DFT results

Mn₄N (No. 221) | optB88-vdW (remark: doubtful) | density of states within about 0.4 eV of the Fermi level 0.943 states/eV per atom | spin polarisation near the Fermi level 43.50 % | largest spin moment on one atom 3.091 μB; vs experiment: ordered moment 3.9 μB (for Mn, corner site, neutron diffraction)
ordered Hf₀.₂₅Ti₀.₇₅Si₂ (No. 5), substitutional Al on the Si site (Al_Si) (next to 2 Hf, 6 Si and 4 Ti), 1 in 24 | r²SCAN | density of states within about 0.4 eV of the Fermi level 0.246 states/eV per atom
ordered Hf₀.₅Zr₀.₅N (No. 164) | GGA-PBE | density of states within about 0.4 eV of the Fermi level 0.252 states/eV per atom
Mg₄AlSb (No. 166) | GGA-PBE (remark: doubtful) | density of states within about 0.4 eV of the Fermi level 0.212 states/eV per atom
MoNiCuAl (Pmmm), Ga substituting for Al, 12.5% Ga | GGA-PBE | density of states within about 0.4 eV of the Fermi level 0.960 states/eV per atom
Co3NiFe8 (Pm-3m), Ge substituting for Fe, 1 in 16 | GGA-PBE | density of states within about 0.4 eV of the Fermi level 0.801 states/eV per atom | spin polarisation near the Fermi level -51.31 % | net spin moment of the cell 51.37 μB | largest spin moment on one atom 2.805 μB
rhombohedral Sb (R-3m), neutral C interstitial, 32-atom cell | GGA-PBE | density of states within about 0.4 eV of the Fermi level 0.317 states/eV per atom
HfNbAl₆ (No. 12) | GGA-PBEsol | density of states within about 0.4 eV of the Fermi level 0.275 states/eV per atom